{"formula": "MgPd2Sn", "sg": "Fm-3m", "case": "wavelength: 633, thickness: 10", "xc": "PBEsol, for the best-conducting or the mean polarisation", "lowest plasmon energy for the most conductive or the average polarisation [eV]": 2.12}
{"formula": "ternary skutterudite Ge3Ir2S3", "xc": "r2SCAN", "large-polaron mass m_pol (holes) [m₀]": 0.212, "Fröhlich coupling constant for electrons": 0.83, "large-polaron binding energy Ep (electrons) [meV]": 24.5, "Fröhlich polaron coupling constant αh of valence-band holes": 0.23, "large hole polaron binding energy [meV]": 6.8, "average LO phonon energy [meV]": 29}
{"formula": "LuMgPdIn4", "sg": "P4/mmm", "xc": "PBEsol", "net magnetization [Bohr magnetons per atom]": 0.0}
{"formula": "Zr2Cu2Zn", "sg": "P4/mbm", "xc": "r2SCAN", "average volume per atom [Å3/atom]": 17}
{"formula": "NiP8", "sg": "C2/m", "xc": "r²SCAN+rVV10", "average volume per atom [Å3/atom]": 18}
{"formula": "Lu5NiPb3", "sg": "P6_3/mcm", "xc": "r2SCAN", "net magnetization [Bohr magnetons per atom]": 0.0}
{"formula": "A15 niobium-three-tin", "expt.": "superconducting temperature 18.05 K (zero magnetic field)", "xc": "isotropic Eliashberg theory in PBEsol", "superconducting critical temperature Tc from the isotropic Eliashberg equations [K]": 20.6}
{"formula": "BaPdP", "sg": "P213", "xc": "r2SCAN", "charge-current spin polarization Pj (majority spin positive) [%]": 0.0}